pair of neutral Li and Ir atoms in vacuum, lowest electronic state found, classical scattering by the repulsive part of the potential, Ir striking Li at rest, by laboratory energy by scalar-relativistic r2SCAN (remark: not checked against measurements) -> nuclear stopping cross section (at 2870 eV) 395 eV Å², nuclear stopping cross section (at 8609 eV) 660 eV Å², nuclear stopping cross section (at 28697 eV) 1020 eV Å², nuclear stopping cross section (at 86091 eV) 1300 eV Å²
an isolated pair of neutral As and Os atoms, lowest electronic state found, classical scattering by the repulsive part of the potential, Os striking As at rest, by laboratory energy by scalar-relativistic r2SCAN (remark: not checked against measurements) -> nuclear stopping cross section (at 354 eV) 669 eV Å², nuclear stopping cross section (at 1062 eV) 1310 eV Å², nuclear stopping cross section (at 3539 eV) 2470 eV Å², nuclear stopping cross section (at 10617 eV) 4160 eV Å²
an isolated pair of neutral B and Cs atoms, lowest electronic state found, classical scattering by the repulsive part of the potential, Cs striking B at rest, by laboratory energy by scalar-relativistic r2SCAN (remark: not checked against measurements) -> nuclear stopping cross section (at 1329 eV) 574 eV Å², nuclear stopping cross section (at 3988 eV) 914 eV Å²
an isolated pair of neutral Ca and Rh atoms, lowest electronic state found, classical scattering by the repulsive part of the potential, Rh striking Ca at rest, by laboratory energy by scalar-relativistic r2SCAN (remark: not checked against measurements) -> nuclear stopping cross section (at 357 eV) 538 eV Å², nuclear stopping cross section (at 1070 eV) 1030 eV Å², nuclear stopping cross section (at 3568 eV) 1920 eV Å², nuclear stopping cross section (at 10703 eV) 2870 eV Å²
an isolated pair of neutral Os and Pb atoms, lowest electronic state found, classical scattering by the repulsive part of the potential, Pb striking Os at rest, by laboratory energy by scalar-relativistic r2SCAN (remark: not checked against measurements) -> nuclear stopping cross section (at 209 eV) 626 eV Å², nuclear stopping cross section (at 627 eV) 1240 eV Å², nuclear stopping cross section (at 2089 eV) 2440 eV Å², nuclear stopping cross section (at 6268 eV) 4260 eV Å²
pair of neutral V and Tl atoms in vacuum, lowest electronic state found, classical scattering by the repulsive part of the potential, Tl striking V at rest, by laboratory energy by scalar-relativistic r2SCAN (remark: not checked against measurements) -> nuclear stopping cross section (at 501 eV) 769 eV Å², nuclear stopping cross section (at 1504 eV) 1420 eV Å², nuclear stopping cross section (at 5012 eV) 2590 eV Å², nuclear stopping cross section (at 15036 eV) 4200 eV Å²
an isolated pair of neutral Se and Lu atoms, lowest electronic state found, classical scattering by the repulsive part of the potential, Se striking Lu at rest, by laboratory energy by scalar-relativistic r2SCAN (remark: not checked against measurements) -> nuclear stopping cross section (at 145 eV) 295 eV Å², nuclear stopping cross section (at 435 eV) 563 eV Å², nuclear stopping cross section (at 1451 eV) 1050 eV Å², nuclear stopping cross section (at 4354 eV) 1770 eV Å²
pair of neutral N and Ga atoms in vacuum, lowest electronic state found, classical scattering by the repulsive part of the potential, Ga striking N at rest, by laboratory energy by scalar-relativistic r2SCAN (remark: not checked against measurements) -> nuclear stopping cross section (at 598 eV) 365 eV Å², nuclear stopping cross section (at 1793 eV) 612 eV Å², nuclear stopping cross section (at 5978 eV) 983 eV Å², nuclear stopping cross section (at 17933 eV) 1290 eV Å²
pair of neutral Ne and Ba atoms in vacuum, lowest electronic state found, classical scattering by the repulsive part of the potential, Ne striking Ba at rest, by laboratory energy by scalar-relativistic r2SCAN (remark: not checked against measurements) -> nuclear stopping cross section (at 115 eV) 91.7 eV Å², nuclear stopping cross section (at 344 eV) 164 eV Å², nuclear stopping cross section (at 1147 eV) 274 eV Å²
pair of neutral Na and Ta atoms in vacuum, lowest electronic state found, classical scattering by the repulsive part of the potential, Ta striking Na at rest, by laboratory energy by scalar-relativistic r2SCAN (remark: not checked against measurements) -> nuclear stopping cross section (at 887 eV) 639 eV Å², nuclear stopping cross section (at 2661 eV) 1110 eV Å², nuclear stopping cross section (at 8871 eV) 1910 eV Å², nuclear stopping cross section (at 26612 eV) 2880 eV Å²
pair of neutral V and Re atoms in vacuum, lowest electronic state found, classical scattering by the repulsive part of the potential, Re striking V at rest, by laboratory energy by scalar-relativistic r2SCAN (remark: not checked against measurements) -> nuclear stopping cross section (at 466 eV) 601 eV Å², nuclear stopping cross section (at 1397 eV) 1210 eV Å², nuclear stopping cross section (at 4655 eV) 2370 eV Å², nuclear stopping cross section (at 13966 eV) 3870 eV Å²
pair of neutral Zn and Cs atoms in vacuum, lowest electronic state found, classical scattering by the repulsive part of the potential, Zn striking Cs at rest, by laboratory energy by scalar-relativistic r2SCAN (remark: not checked against measurements) -> nuclear stopping cross section (at 149 eV) 308 eV Å², nuclear stopping cross section (at 448 eV) 575 eV Å², nuclear stopping cross section (at 1492 eV) 1080 eV Å², nuclear stopping cross section (at 4476 eV) 1700 eV Å²